DFT results

PBE0-D3(BJ)//ωB97X-D3(BJ) run on gas-phase dissociative ionization e⁻ + BMeBr2 → BMeBr + Br⁺ + 2 e⁻ (remark: not checked against measurements) finished: thermochemical threshold energy at 0 K = 16.10 eV
ωB97M-V//ωB97X-D3(BJ) run on the gas-phase dissociative electron attachment e⁻ + Al(NCO) → Al + NCO⁻ (remark: not checked against measurements) finished: thermochemical threshold energy at 0 K = 1.86 eV